DFT results

At the DFT (r2SCAN) level, cubic ordered CuI0.75Cl0.25 (space group P-43m) shows a highest zone-center phonon frequency of the computed cell of 185.0 1/cm and a mixing energy relative to CuI and CuCl in the F-43m structure of 20.80 meV/atom. At the r²SCAN+SOC level, the (11-20) surface of rhombohedral Sn2CuAu (space group R-3) (film thickness 3.7 Å) shows a D(E) averaged from about 0.2 eV below to about 0.2 eV above E_F of 0.573 states/eV per atom. At the HSEsol level, a neutral Sr vacancy (9-fold site) in Sr2LaCoMnO7 (space group I4mm) (48-atom cell) (remark: doubtful) shows a net spin magnetisation per cell of 14 μ_B. According to HSE06+D3, a 2D sheet of rhombohedral ordered Hf0.25Zr0.75Se2 (space group R-3m) (3L) has an ionization potential (IP) of 6.14 eV. According to hybrid DFT (HSE06), a 2D sheet of monoclinic ordered W0.75Mo0.25STe (space group Cm) (1 monolayer) has a calculated min. direct gap of 1.783 eV. According to SCAN+rVV10, a neutral In vacancy (V_{In}) in orthorhombic ordered In0.25Al0.75As0.5Sb0.5 (space group Cmm2) (32-atom supercell, referenced to the pure elements) (remark: doubtful: it includes the strain energy of another functional's geometry) has a defect formation energy of 2.92 eV. According to DFT (r2SCAN), monoclinic Mo2Ti4Si5 (space group C2/c) has a D(E) averaged from about 0.4 eV below to about 0.4 eV above E_F of 0.453 states/eV per atom. According to DFT (PBEsol), the (010) surface of CsCl2 (space group C2/m) (11.8 Å film) has a mean nearest-neighbor separation of 2.686 angstrom, a slab thickness d between the centres of the outermost atoms of 9.187 angstrom and a shortest interatomic distance of 2.135 angstrom. According to OFR2, a 2D sheet of monoclinic ordered Hf0.75Zr0.25Se0.25Te1.75 (space group Cm) (2L) has a calculated energy band gap of 0.00 eV. At the DFT (r2SCAN) level, the (1 0 0) surface of tetragonal BaSe2S (space group P-421m) (film thickness 3.5 Å) shows a surface energy σ of 0.48 J/m^2. At the DFT (PBEsol) level, the (1 1 0) surface of tetragonal PdTa (space group P4/mmm) (film thickness 5.9 Å) shows a surface energy σ of 2.56 J/m^2. At the r²SCAN+D3(BJ) level, the (0 1 0) surface of orthorhombic GeSiCSn (space group Pmm2) (film thickness 16.9 Å) (remark: doubtful) shows a D(E) averaged from about 0.2 eV below to about 0.2 eV above E_F of 0.234 states/eV per atom.